{"formula": "ZrTiSi2", "sg": "Pmc21", "xc": "HSE06", "E_f [eV per atom]": -0.89}
{"formula": "WZ GaAs", "xc": "TPSSh", "calculated minimum vertical band gap [eV]": 1.156, "expt.": "GaAs (zincblende, F-43m): band gap 1.43 eV"}
{"formula": "HgMn3STe3", "sg": "Amm2, No. 38", "xc": "vdW-DF2", "remark": "not the ground state", "E_f [eV per atom]": -0.17}
{"formula": "Cd3Hg3Se2TeS3", "sg": "Cm", "xc": "PBEsol", "E_f [eV per atom]": -0.36}
{"formula": "MgSe", "sg": "P4_2/mnm, No. 136", "case": "+1.6% isotropic strain within the (100) plane", "xc": "r2SCAN", "strain energy [meV per atom]": 1.379, "⟨σ∥⟩ (tension positive) [GPa]": 0.587}
{"formula": "Rb2TaSBr5", "sg": "I4mm, No. 107", "xc": "PBEsol", "elastic stiffness constant C33 [GPa]": 18.03, "elastic stiffness constant C44 [GPa]": 7.74, "ν (Hill average)": 0.280, "isotropic aggregate VP [km s⁻¹]": 2.186, "vt (polycrystal) [km s⁻¹]": 1.209, "Debye temperature ΘD from the average sound velocity [K]": 127.2}
{"formula": "TaPd2", "sg": "Cmcm, No. 63", "xc": "MACE-MPA-0 (machine-learned potential)", "remark": "doubtful; without LO-TO splitting", "maximum zone-center phonon frequency (no LO-TO splitting) [1/cm]": 209}
{"formula": "Si4CGe3", "sg": "P3m1, No. 156", "xc": "PBEsol", "E_f [eV per atom]": 0.28}
{"formula": "HgSnBiSb", "sg": "I2_12_12_1, No. 24", "xc": "AM05", "E_f [eV per atom]": 0.06}
{"formula": "ScTiFe2Re2", "sg": "Imm2, No. 44", "xc": "MACE-MPA-0 (machine-learned potential)", "cell volume per atom [Å^3/atom]": 15.4}
{"formula": "Al4CS4", "sg": "Cmc2_1, No. 36", "xc": "r2SCAN+rVV10", "hole eff. mass (directional harmonic avg.) [m_e]": 0.846}
{"formula": "DyAg3Ga2", "sg": "P6/mmm, No. 191", "case": "in the unit cell of DyCu3Ga2", "xc": "PBEsol+SOC", "remark": "doubtful", "density of states N(E) averaged over approximately EF ± 0.2 eV [states/eV per atom]": 1.296}